Calculated properties

## the gas-phase reaction TaF2(OH)3 → TaF2(OH)2 + OH
ωB97M(2)//PBE0-D3(BJ) results
remark: not checked against measurements
bond dissociation enthalpy at 298 K: 484.5 kJ/mol

## gas-phase reaction Hf(NiPr2)4 → Hf(NiPr2)3 + NiPr2
ωB97M-V//PBE0-D3(BJ) results
remark: not checked against measurements; the functionals disagree widely
bond dissociation enthalpy at 298 K: 370.2 kJ/mol
ΔG$_r$ at 298 K and 1 bar: 298 kJ/mol
ΔG$_r$ at 500 K and 1 bar: 250 kJ/mol
ΔG$_r$ at 700 K and 1 bar: 203 kJ/mol